La4AgGa3 [P4/mmm, tetragonal]
functional: DFT (r2SCAN)
reflectance (450 nm): 58 %
reflectance (550 nm): 59 %
reflectance (633 nm): 58 %
reflectance (650 nm): 59 %

K3NbO(PO4)2 [P21/c, monoclinic]
functional: DFT (r2SCAN)
electron mass (along a): 0.90 m_e

Ti3Cu3N [Fd-3m, cubic]
functional: DFT (r2SCAN)
log moment slope with log volume: 7.64
hydrostatic bulk modulus: 176 GPa

Sn2(PO4)Cl (tin(II) chloride phosphate) [Ama2, orthorhombic]
functional: hybrid DFT (HSE06)
theoretical band gap: 3.51 eV

Y2Pd6Sb3 [P-62m, hexagonal]
functional: DFT (r2SCAN)
electrons per atom (filled shells, Sb 5p): 3.5
band centre from the Fermi level (filled shells, Sb 5p): -4.09 eV

Sc2RuPd [P4/mmm, tetragonal]
functional: DFT (r2SCAN)
volume: 17.0 Å³ per atom

RbNbOBr4 [C2]
functional: r2SCAN+rVV10
volume: 28.1 Å³ per atom

Sr2Cu4GeSi3 [P-4m2, tetragonal]
functional: DFT (r2SCAN)
states at the Fermi level: 0.37 per eV per atom